AsCa2H (P4/mmm); HSE06+SOC (remark: doubtful: the step to a band edge, which was taken from another method's bands, may not hold here); theoretical band gap: 0.2 eV
CuMnP (P-62m); WC; theoretical band gap: 0.0 eV